{"formula": "copper chromium tantalum oxide (CuCrTaO6)", "sg": "No. 102", "xc": "r2SCAN+U", "occupation n_2p per O atom": 4.9, "occupied O 2p band center relative to the valence band maximum [eV]": -3.23}